compound  system  theory  d$_{min}$(O–Zn) [Å]  length of the longest oxygen–zinc bond [Å]  surface–adsorbate O–Hf bond length [Å]
bare w-ZnO(10-10)  surface O atom (bonded to 3 Zn, and to Hf of the adsorbate; 0.2 Å below the adsorbate-free surface's top heavy atom; one of 2 alike) beside intact adsorbed HfCl4, at a coverage of 0.75/nm²  r2SCAN+rVV10  2.01  2.07  2.01